Task: estimate the PBEsol result for Ti2Rh2CoNi3 (Fmmm).
Answer: near-Fermi-level density of states (DOS, window half-width ≈ 0.4 eV) 0.886 states/eV per atom, spin polarisation of the electronic states near the Fermi level -21.72 %, isotropic shear modulus μ (Hill approximation) 113.4 GPa, VRH Young's modulus 290.6 GPa, highest Gamma-point phonon wavenumber of the calculated cell 285.9 cm-1 and largest single-site spin moment (m_max) 0.877 μ_B

Task: estimate the PBEsol result for InAl4P5 (Cm).
Answer: V/N 21.3 A^3/atom

Task: estimate the MN12-L result for half-Heusler TaIrGe.
Answer: directional harmonic mean hole mass ⟨1/mh*⟩⁻¹ 0.622 m_0

Q: What does HSE03 give for MgCu2In2S5 (Cm) (+1.5% (010) biaxial strain)?
A: The calculated band gap Eg is 1.00 eV.

Q: What does HSE06 give for PdAg5 (Cmmm) (ε_biax = +2.4% in the (100) plane, all other strains zero) (remark: without LO-TO splitting)?
A: The ω_max(Γ) is 143 cm-1.

Q: What does PET-OMAD-S+D3(BJ) (machine-learned potential) give for In3GaSe4 (R3m) (+3% (0001) biaxial strain)?
A: The V/N is 27.2 A^3/atom.

Task: estimate the EAM (force field) result for TaWAl2 (Pm) (remark: doubtful: it relaxed to a cell whose proportions differ from the given one's by over 8%).
Answer: bulk modulus B 125 GPa

Q: What does r2SCAN give for diyttrium trisulfide (Y2S3) (P-3m1)?
A: The calculated min. direct gap is 2.484 eV.
As measured, Y2S3 (monoclinic, P21/m) has a band gap of 2.58 eV.

Task: estimate the GFN1-xTB (tight binding) result for In5P4As (I-4m2).
Answer: elastic tensor component C44 28.74 GPa, Hill-averaged Poisson ratio 0.341, Vickers hardness HV from an empirical formula 3.454 GPa, aggregate compressional wave velocity VP 4.460 km s⁻¹, vt (polycrystal) 2.189 km s⁻¹ and Debye characteristic temperature from elastic data 244.3 K

Q: What does WC give for HfZrAuZn (P4mm)?
A: The near-Fermi-level density of states (DOS, window half-width ≈ 0.2 eV) is 0.905 states/eV per atom and the average band velocity magnitude at EF is 2.541 10⁵ m/s.

Q: What does LDA give for MgRh2Zn (Fm-3m) (fixed MgRh2Si cell)?
A: The near-Fermi-level density of states (DOS, window half-width ≈ 0.2 eV) is 0.732 states/eV per atom and the average band velocity magnitude at EF is 5.006 10⁵ m/s.

Q: What does AM05 give for Ba3Zn2 (P-3m1)?
A: The ΔHf is -0.03 eV per atom.

Task: estimate the HSE06 result for Hg3Zn2Se2Te3 (Imm2).
Answer: electron effective mass m* 0.04 m_0

Q: What does PBEsol give for Co2HfSi2 (I4/mmm) (+1.5% (100) biaxial strain)?
A: The near-Fermi-level density of states (DOS, window half-width ≈ 0.2 eV) is 0.496 states/eV per atom, the Drude ħω_p (rms average over x, y and z) is 4.464 eV, the orientationally averaged ρλ figure of merit is 12.25 10⁻¹⁶ Ω m², the E_strained − E_unstrained is 6.256 meV/atom and the average of the two in-plane principal stresses (tension taken as positive) is 5.131 GPa.

Q: What does PET-MAD-S 1.6 (machine-learned potential) give for Li2MgHgF6 (R3)?
A: The elastic tensor component C44 is 24.58 GPa, the Hill-averaged Poisson ratio is 0.303, the aggregate compressional wave velocity VP is 4.251 km s⁻¹, the vt (polycrystal) is 2.260 km s⁻¹ and the Debye characteristic temperature from elastic data is 337.8 K.

Task: estimate the HSE06@PBE result for Ga4P2AsSb (Pmm2) (fixed Al4P2AsSb cell).
Answer: calculated band gap Eg 1.07 eV